Simulation summary

When an extra Ta atom in amorphous Ta50N32O18 (relaxed from the largest voids, mean over sites) is calculated with DFT-r2SCAN (remark: this method missed its lab check; a learned potential made the glass; single hops understate the barrier to diffusion), the barrier of the easiest single hop is 1.32 eV and the solution energy at the easiest hop's saddle (against bulk Ta) is 1.21 eV.
When interstitial N paired with Ag substituting for Cu in copper [No. 225] (supercell of 108 sites, pair distance 3.06 Å, 3 shared host neighbours, N with 6 neighbouring Cu) is calculated with DFT-r2SCAN, the shortest N-Cu distance is 1.92 Å.
We ran transition-state theory on rev-vdW-DF2//r2SCAN+rVV10 on tetrakis(dimethylamido)hafnium adsorbed on a full inhibitor layer of methanesulfonic acid (bound by MeSO3H → CH3SO3* + ½ H2; 5.7 per nm²) on bare Ru(0001) (1.57 nm² cell, gas at 10 Pa) (remark: not checked against measurements; with estimated vibrations) and found that its log10 of the equilibrium fractional coverage by the intact molecule, ignoring reactions (250 °C) is -10.5.
We ran RPBE on rescaled PBEsol geometries on a free-standing wire, 1.25 nm across and running along [111], of platinum [No. 225] (55-atom repeat unit, axial transport at 300 K) (remark: not checked against measurements) and found that its ballistic conductance is 9.44 G₀, its ballistic conductance per cross-sectional area is 0.578 ×10¹⁵ S/m², its ratio to the bulk's ballistic conductance per area is 0.291 and its ratio to the bulk's conductivity (at the same constant relaxation time) is 0.110.
When polar orthorhombic (Pca21) Hf0.5Zr0.5O2 with Sc on 6.25% of the cation sites and compensating vacancies on 1.56% of the O sites ((001) film at 0% biaxial strain, one quasi-random Hf15Zr15Sc2O63 cell, single domain, axis 1 the long one and 3 along the polarization as counted from fluorite) is calculated with DFT-r2SCAN (remark: not checked against measurements), the piezoelectric constant e33 is -1.18 C/m², the piezoelectric constant e31 is -1.57 C/m², the piezoelectric constant e32 is -1.50 C/m², the piezoelectric constant e15 is -0.25 C/m² and the piezoelectric constant e24 is 0.66 C/m².
When an O atom (bonded to 2 In, 1 Ga and 1 Zn; to 1 Ga and 2 Zn without the defect; 2.58 Å from the defect) at interstitial H (charge -1; as H on metal; nearest metals Ga at 1.7 Å, Zn at 1.8 Å, Zn at 2.1 Å, Zn at 3.3 Å and Ga at 3.7 Å) in amorphous InGaZnO4 of low density (5.53 g/cm³) is calculated with DFT-r2SCAN (remark: such values missed their lab check; a learned potential made the glass; usually not the lowest form at this charge; includes a lasting rearrangement of the glass), the quadrupole coupling C_Q of ¹⁷O is 4.19 MHz and the field-gradient asymmetry η is 0.50.
We ran transition-state theory on ωB97M(2)//PBE0-D3(BJ) on the gas-phase reaction Mo(NEtMe)5 → Mo(NHMe)(NEtMe)4 + C2H4 (remark: not checked against measurements) and found that its log10 of the high-pressure rate constant in s⁻¹ (200 °C) is -17.0, its log10 of the high-pressure rate constant in s⁻¹ (300 °C) is -11.8 and its log10 of the high-pressure rate constant in s⁻¹ (400 °C) is -8.1.
We ran PBEsol ΔSCF on HSE06 geometries on a Hf atom (bonded to 7 O at 2.05 to 2.23 Å; 6.3 Å into the monoclinic HfO2 from the interface) in a stack of monoclinic HfO2(001) on amorphous SiO2 (remark: atoms' shifts narrowly missed their lab check; one small model of the interface; the frozen core made Hf's shifts 21% too large in test molecules) and found that its core-level Hf 4f binding-energy shift (relative to the mean line inside the monoclinic HfO2) is -0.07 eV, its initial-state part of the Hf 4f shift (relative to the mean line inside the monoclinic HfO2) is -0.08 eV and its final-state (screening) part of the Hf 4f shift (relative to the mean line inside the monoclinic HfO2) is 0.01 eV.
We ran harmonic transition-state theory on r2SCAN+rVV10//rev-vdW-DF2 on the surface reaction SiCl2(ads) → SiCl(ads) + Cl(ads) on ScSi(010) with mixed Sc/Si termination (c < a < b) (remark: the same calculation in rev-vdW-DF2 missed its lab check on barriers; the program warned about an electronic state; a bond is so stretched that an adsorbate may be little more than its pieces; the barrier may be far too high, as the path may not begin at the reactant's lowest pose; only an estimate, as no saddle converged) and found that its log10 of the backward rate constant in s⁻¹ (300 °C, per site at unit coverages) is -4.3.
We ran r2SCAN-D4/SMD//B3LYP-D4 on the aqueous oxidation of the Si-Si bond of SiH(OH)-SiH2 in the ring SiH(OH)(SiH2)3 (a cluster model of amorphous silicon) by HO2⁻ (1 M etchant, +3 explicit H2O, multi-step oxidation) (remark: this method missed its lab check; the change with temperature is unreliable) and found that its log10 of the Eyring rate per bond in s⁻¹ (80 °C, 1 mol/L of etchant) is 8.8.
We ran DFT-r2SCAN on a Ga atom (neighbours O at 1.81, 1.84, 1.87 and 1.87 Å; nearest metal Ga at 3.10 Å; 3.6 Å from the defect) at an O vacancy (charge +2; the missing O was bonded to 1 In and 2 Ga; nearest metals Ga at 1.8 Å, Ga at 2.2 Å, In at 2.7 Å, Ga at 3.5 Å and Ga at 3.5 Å) in amorphous InGaO_x (In/Ga = 1/2) (remark: such values missed their lab check; a learned potential made the glass; includes a lasting rearrangement of the glass) and found that its quadrupole coupling C_Q of ⁷¹Ga is -10.9 MHz and its field-gradient asymmetry η is 0.43.
We ran PBEsol ΔSCF on HSE06 geometries on a Si atom (bonded to 4 Si at 2.37 to 2.50 Å; 2.4 Å from the defect's centre; 2.3 Å into the Si from the interface) at a Si vacancy with added 2 H (charge -1; spin moment 1 μB; 4.3 Å into the Si from the interface) in a stack of Si3N4 on Si(001) (remark: atoms' shifts narrowly missed their lab check; one small model of the interface; the mean of any spin-split line; the frozen core made Si's shifts 12% too large in test molecules) and found that its core-level Si 2p binding-energy shift (relative to the mean line inside the Si without the defect) is -0.38 eV.
When lutetium-doped wurtzite AlN (16.7% of cation sites) ((0001) layer biaxially strained by +1%, one quasi-random Al40Lu8N48 structure, one polar domain) is calculated with DFT (LDA) (remark: not checked against measurements), the piezoelectric constant e33 is 2.29 C/m², the piezoelectric constant e31 is -0.73 C/m², the piezoelectric constant e15 is -0.28 C/m² and the piezoelectric constant e31,f of a clamped film is -1.86 C/m².
We ran ωB97M-V//PBE0-D3(BJ) in PySCF on the gas-phase reaction RuCp(SiH3)(CO)2 → Ru(SiH3)(CO)2 + Cp (remark: not checked against measurements; unsure, as CCSD(T) disagrees) and found that its bond dissociation enthalpy at 298 K is 460.9 kJ/mol.
When the reaction OH* + aniline → NHPh* + H2O (surface group's replacement) on hydroxylated wurtzite ZnO(0001), OH_br density = 5.6 nm⁻² (br = bridging) (surface supercell of 1.08 nm²) is calculated with RPBE//r2SCAN+rVV10 (remark: not checked against measurements; the polar slab has an unscreened field; the product isn't quite the equation's), the transition-state energy (relative to the separated reactants) is -0.05 eV and the reverse barrier (from the adsorbed products) is 0.02 eV.
We ran ωB97X-D3(BJ) on gaseous Be(OH)⁺ (singlet, cation of: hydroxoberyllium) and found that its Hirshfeld charge on the Be atom is 1.06 e and its Hirshfeld charge on the hydroxo ligand is -0.06 e.